Calculated properties

| compound | symmetry | case | functional | remark | result |
|---|---|---|---|---|---|
| SrFe2In3 | Cmcm | Cd substituting for In (8-fold site), 1 in 12 | GGA-PBEsol | not the ground state | DOS near E<sub>F</sub> (about ±0.4 eV) 0.922 states/eV per atom; electron spin polarization in an energy window around E<sub>F</sub> -47.04 %; net magnetic moment of the simulation cell (spin only) 16.68 μ_B; largest single-site spin moment (m<sub>max</sub>) 2.256 μ_B |
| 2H-niobium disulfide | - | Li replacing Nb, 1/8 substitution | r²SCAN-L | doubtful: it includes the strain energy of another functional's geometry | ΔE<sub>sub</sub> 3.05 eV |
| CaMg8Pd4 | C2/m | - | GGA-PBEsol | - | DOS near E<sub>F</sub> (about ±0.4 eV) 0.416 states/eV per atom |
| (0 0 1) LaGa<sub>3</sub> surface | C2/m, No. 12 | 13.9 Å thick | r²SCAN | - | DOS near E<sub>F</sub> (about ±0.2 eV) 0.320 states/eV per atom |
| (0 1 0) BaMg<sub>5</sub>Pt<sub>2</sub> surface | Immm, No. 71 | 8.2 Å thick | r²SCAN | doubtful | DOS near E<sub>F</sub> (about ±0.2 eV) 0.479 states/eV per atom |
| Rb2InGaAs2O | Cm | - | HSE | - | CBM effective mass 0.17 m0 |
| MgAg<sub>2</sub>SiTe<sub>2</sub>S<sub>2</sub> | C2, No. 5 | - | PET-MAD-S 1.6+D3(BJ) (machine-learned potential) | - | formation energy from the elements -0.55 eV/atom |
| (1 0 0) ordered Cs<sub>0.5</sub>Li<sub>0.5</sub>Cl surface | P4/nmm, No. 129 | 12.1 Å thick | r²SCAN | - | electron affinity 0.83 eV |